DFT results

| formula | space group | functional | result |
|---|---|---|---|
| Rb2PbCdCl6 | Fm-3m, cubic | r2SCAN+rVV10 shifted to the HSE06 gap | refractive index at long wavelengths 1.81; electronic permittivity 3.28; refractive index at 589 nm 1.86; Abbe number 21; onset of direct absorption at 1 per μm 4.36 eV; calculated onset above band gap 0.90 eV |
| Li4FeCr3O8 | C2/m, monoclinic | r2SCAN+U shifted to the HSE06 gap | refractive index at long wavelengths 2.05; electronic permittivity 4.22; refractive index at 589 nm 2.11; birefringence at long wavelengths 0.172; birefringence at 589 nm 0.202; Abbe number 23 |